DFT results

With HSE06, we obtain for SrPbTi2O6 in Pmm2 (at 16 GPa) a calculated minimum direct band gap of 3.421 eV.